Computed values

Within r2SCAN with HSE06 band edges, interstitial H in TiGeO4 (P21/c) (remark: further charges may be stable) is found to have a no. of unpaired e⁻ (charge +1) of 0.00 and a no. of unpaired e⁻ (charge 0) of 1.
Ti on Ta's site in Ba5Ta4O15 (P-3m1) (site 2d at 1/3 2/3 0.9) was studied in r2SCAN with HSE06 band edges, where its no. of unpaired e⁻ (charge +1) equals 0.00, its no. of unpaired e⁻ (charge 0) equals 1, its no. of unpaired e⁻ (charge -1) equals 0.00 and its no. of unpaired e⁻ (charge -2) equals 1.
Within r2SCAN with HSE06 band edges, the Ge(Zn) defect in ordered ZnGe0.5Si0.5N2 (I-4) (Wyckoff site 2a, x = 0, y = 0, z = 0) is found to have a no. of unpaired e⁻ (charge +2) of 0.00, a no. of unpaired e⁻ (charge +1) of 1 and a no. of unpaired e⁻ (charge 0) of 0.00.
Interstitial O in Ga7AlO12 (P-1) was studied in r2SCAN with HSE06 band edges (remark: further charges may be stable), where its no. of unpaired e⁻ (charge +2) equals 2, its no. of unpaired e⁻ (charge +1) equals 1, its no. of unpaired e⁻ (charge 0) equals 0.00 and its no. of unpaired e⁻ (charge -2) equals 0.00.
Within r2SCAN+rVV10 with HSE06 band edges, the C(As) defect in monoclinic silicon monoarsenide (C2/m) (4i position, fractional coordinates 0.33, 0, 0.33) is found to have a no. of unpaired e⁻ (charge 0) of 1 and a no. of unpaired e⁻ (charge -1) of 0.00.
Within r2SCAN with HSE06 band edges, Cl on O's site in BaWTeO5F2 (P21/c) (site 4e at 0.27 0.74 0.77) is found to have a no. of unpaired e⁻ (charge +1) of 0.00, a no. of unpaired e⁻ (charge 0) of 1 and a no. of unpaired e⁻ (charge -1) of 0.00.
Within r2SCAN+rVV10 with HSE06 band edges, the V(O) defect in C18H32CdN6O8 (C2) (crystallographic site 4c, frac. coords. [0.04, 0.62, 0.17]) is found to have a no. of unpaired e⁻ (charge +2) of 0.00, a no. of unpaired e⁻ (charge +1) of 1, a no. of unpaired e⁻ (charge 0) of 0.00 and a no. of unpaired e⁻ (charge -1) of 1.
The Cl(F) defect in cubic calcium difluoride was studied in r2SCAN with HSE06 band edges, where its no. of unpaired e⁻ (charge +2) equals 0.00, its no. of unpaired e⁻ (charge +1) equals 1 and its no. of unpaired e⁻ (charge 0) equals 0.00.
Within r2SCAN with HSE06 band edges, the F(S) defect in ordered AgBSe0.5S1.5 (C2) (crystallographic site 4c, frac. coords. [0.26, 0.22, 0.35]) is found to have a no. of unpaired e⁻ (charge +1) of 0.00, a no. of unpaired e⁻ (charge 0) of 1 and a no. of unpaired e⁻ (charge -1) of 0.00.
Interstitial Si in BaSi4O9 (P321) was studied in r2SCAN with HSE06 band edges, where its no. of unpaired e⁻ (charge +4) equals 0.00, its no. of unpaired e⁻ (charge +3) equals 1, its no. of unpaired e⁻ (charge +2) equals 0.00, its no. of unpaired e⁻ (charge 0) equals 0.00, its no. of unpaired e⁻ (charge -1) equals 1 and its no. of unpaired e⁻ (charge -2) equals 0.00.
Within r2SCAN with HSE06 band edges, the Sn(In) defect in orthorhombic perovskite praseodymium indate (remark: further charges may be stable) is found to have a no. of unpaired e⁻ (charge +1) of 0.00 and a no. of unpaired e⁻ (charge 0) of 1.
Within r2SCAN with HSE06 band edges, the W(Ga) defect in β-gallium sesquioxide (4i position, fractional coordinates 0.34, 0, 0.19) is found to have a no. of unpaired e⁻ (charge +3) of 0.00, a no. of unpaired e⁻ (charge +2) of 1, a no. of unpaired e⁻ (charge +1) of 2 and a no. of unpaired e⁻ (charge 0) of 3.